HISS run on LaZnGa3 in P21/m finished: DOS near E_F (about ±0.2 eV) = 0.254 states/eV per atom
DFT (r2SCAN) run on niobium germanide Nb₅Ge in No. 65, (010) slab, 13.5 Å thin film finished: DOS near E_F (about ±0.2 eV) = 1.038 states/eV per atom